Computed values

Al2InPo4Tl (No. 97) by r2SCAN meta-GGA (remark: doubtful: the cell and its end members may not have kept one structure) → enthalpy of mixing ΔH_mix from the I4/mcm end members TlAlPo2 and InAlPo2 0.940 meV/atom
CuFeCoSnGe (Pmma) by PET-OMat-S (machine-learned potential) → Debye temperature derived from elastic moduli 391.9 K
S2Zr, 2D sheet by MS0 → theoretical largest spacing between adjacent energy levels near the Fermi level 1.688 eV, theoretical energy separation between the highest filled and lowest empty states 1.688 eV
Y6AlSb2 (P-62m), (10-10) surface, 14.1 Å film by r2SCAN meta-GGA → workfunction 3.08 eV
Na3GaH6 (Fm-3m) by r2SCAN meta-GGA → theoretical band gap 1.30 eV
Cu2S5Sb2 (No. 12), 2D sheet, 1 monolayer by optB88-vdW → workfunction 6.00 eV
TaV2N (C2/m), (001) surface, 11.3 Å film by r2SCAN meta-GGA (remark: doubtful) → surface energy 3.47 J/m²
Al2CIn (No. 194) by DFT-LDA → near-Fermi-level density of states (DOS, window half-width ≈ 0.4 eV) 0.172 states/eV per atom
Ag5Au7 (No. 12) by EAM (force field) → B_0 143 GPa
AlGaLa (No. 194), silicon replacing aluminum (Si_Al), sublattice concentration 1/8 by r2SCAN meta-GGA → substitution energy E_sub -0.47 eV
PbSnS2 (R-3m), Sb substituting for Sn, 1 in 7 by PET-OMAD-S (machine-learned potential) → substitution energy E_sub 0.82 eV
C5Hf2Nb3 (No. 12), zirconium replacing niobium (Zr_Nb) (site 2 of 2), sublattice concentration 1/9 by DFT (PBEsol) → near-Fermi-level density of states (DOS, window half-width ≈ 0.4 eV) 0.290 states/eV per atom
AlSbSe4 (No. 12), neutral native aluminum interstitial (Al_i), 36 atoms/cell by r2SCAN+D3(BJ) → near-Fermi-level density of states (DOS, window half-width ≈ 0.4 eV) 0.168 states/eV per atom
Ta3WMo (C2/m), (001) surface, 11.1 Å film by r2SCAN meta-GGA → surface energy 3.54 J/m²
BiMg15 (No. 187), manganese replacing magnesium (Mn_Mg) (site 2 of 5), sublattice concentration 1/30 by AM05+SOC → near-Fermi-level density of states (DOS, window half-width ≈ 0.4 eV) 0.469 states/eV per atom, net spin magnetisation per cell 3.435 μ_B, largest local magnetic moment (spin contribution) 3.667 μ_B, maximum magnitude of the site-projected orbital moment 0.013 μ_B
GeScSn2 (No. 63) by MVS → theoretical band gap 0.00 eV
chalcopyrite AgGaSe2, zinc replacing gallium (Zn_Ga), sublattice concentration 1/10 by HSE06 hybrid DFT (remark: doubtful: it includes the strain energy of another functional's geometry) → substitution energy E_sub 1.11 eV
Ir2In5 (C2/c), (001) surface, 11.4 Å film by BEEF-vdW → workfunction 4.25 eV
Nb8Ru (I4/mmm), (101) surface, 9.2 Å film by r2SCAN+SOC → near-Fermi-level density of states (DOS, window half-width ≈ 0.2 eV) 0.968 states/eV per atom
PtRu2Ti3 (No. 123), (101) face, t_film = 8.8 Å by vdW-DF3-opt1 (remark: doubtful: it includes the strain energy of another functional's geometry) → surface energy 2.63 J/m²
Si2GeSn (P1), neutral Cu interstitial, 32-atom cell, from the pure elements by BEEF-vdW (remark: doubtful: it includes the strain energy of another functional's geometry) → ΔE_f 1.08 eV
BaCaLi2P2 (No. 164) by HSE06 hybrid DFT → CBM effective mass 0.47 m_e
AuNi2Pd9 (No. 123), neutral palladium antisite on the gold site (Pd_Au), 48 atoms/cell by DFT (PBEsol) → near-Fermi-level density of states (DOS, window half-width ≈ 0.4 eV) 1.511 states/eV per atom, degree of spin polarisation around E_F -33.46 %, net spin magnetisation per cell 15.2 μ_B, largest local magnetic moment (spin contribution) 0.877 μ_B
Pb6S5Se (No. 47), antimony replacing sulfur (Sb_S) (site 3 of 3), sublattice concentration 1/10 by HSE06 hybrid DFT (remark: doubtful: it includes the strain energy of another functional's geometry) → substitution energy E_sub 2.15 eV